## the gas-phase dissociative electron attachment e⁻ + Ge(CH2Ph)Cl3 → Ge(CH2Ph)Cl2 + Cl⁻
B2GP-PLYP-D3(BJ)//ωB97X-D3(BJ) results
remark: not checked against measurements
0 K thermochemical threshold energy: 0.45 eV

## AlMe2Cl adsorbed on hydroxylated tetragonal SrTiO3(001), SrO-ended, with 3.3 OH that bridge two Sr and 3.3 lattice OH per nm², coverage 0.83 per nm², intact
r2SCAN+rVV10 results
remark: not checked against measurements; partly dissociated, with a bond stretched by over 18%; the real surface's reconstruction is left out; the surface is metastable, as it has a lower form
adsorption energy referenced to half a gas-phase [AlMe2Cl]2 molecule: -2.49 eV

## wurtzite Al0.83Sc0.17N doped with O (6.25% of anion sites), charge-compensated by cation vacancies (2.08% of cation sites), stress-free, one quasi-random Al39Sc8N45O3 cell, single domain
HSE06 results
remark: the same calculation in r2SCAN+rVV10 missed its lab check
piezoelectric strain coefficient d33: 12.9 pm/V
piezoelectric strain coefficient d31: -4.6 pm/V
piezoelectric strain coefficient d15: -2.5 pm/V
piezoelectric strain coefficient d33,f of a laterally clamped film, along c: 8.62 pm/V

## ZnInGaO4 (R3m), Sb on Zn's site, ordered model, charge +3
HSE06 results
remark: its small supercell probably lowers the symmetry
Sb–O interatomic distance (3 closest O neighbours): 1.90 angstrom
spring constant along the Sb–O axis for each of the 3 nearest O atoms: 22.4 eV/Å²
d(Sb–O) for the 4th nearest O atom: 1.93 angstrom
Sb–O stretching force constant for the 4th nearest O atom: 17.4 eV/Å²
d(Sb–O) for the 5th nearest O atom: 2.18 angstrom
Sb–O stretching force constant for the 5th nearest O atom: 0.9 eV/Å²

## CH3CH2OH adsorbed on Ru(0001) precovered with 1.9 (EtCp) per nm², 1.59 nm² cell
optB88-vdW//rev-vdW-DF2 results
remark: the same calculation in rev-vdW-DF2 missed its lab check on clean surfaces; the clean surface's cell may differ in width; it binds differently on the clean surface
coverage-induced change in adsorption energy from the clean surface (positive if weaker): 0.13 eV

## ordered Hf0.5Zr0.5O2 (Pc), magnesium–vacancy complex (Mg_{Hf}–V_{O}), polar orthorhombic phase, Hf and Zr in alternate (001) planes, charge 0, on the O site with 2 Hf at 2.04 to 2.13 Å and 1 Zr at 2.17 Å, atom: O with 2 Zr at 2.09 to 2.22 Å, 1 Mg at 2.12 Å and 1 Hf at 2.15 Å, 2.1 Å from the defect
HSE06 ΔSCF on r2SCAN geometries results
remark: such values missed their lab check
O 1s XPS chemical shift vs. the equivalent site in the defect-free crystal: -0.47 eV
O 1s BE shift referenced to the mean over O sites in the pristine host: -0.23 eV

## the gas-phase ion-pair formation e⁻ + Rh(thd)(CO) → Rh(thd)⁻ + CO⁺ + e⁻, thd: 2,2,6,6-tetramethyl-3,5-heptanedionato
ωB97M-V//ωB97X-D3(BJ) results
remark: not checked against measurements; a ground state's spin is unsure; spin-contaminated
0 K thermochemical threshold energy: 15.62 eV

## a shorted capacitor of tetragonal (P4mm) BaTiO3 (001) between TiC(001) electrodes, 16 cation planes thick, ending in TiO2 below and BaO above, rock-salt TiC strained to fit the film, abrupt single-domain model, at the top electrode
PBEsol with a finer k-mesh on r2SCAN+rVV10 geometries results
remark: the same calculation in r2SCAN+rVV10 missed its lab check; the electrode is strained by up to 8.2%; a band edge may be pinned at the Fermi level; sensitive to the k-mesh; carriers spilled into the film in r2SCAN+rVV10, so barriers and fields reflect a pinned band edge, not the interface; includes any change in the interface's bonding
n-type SBH difference between polarization states (away from minus toward the electrode): -0.31 eV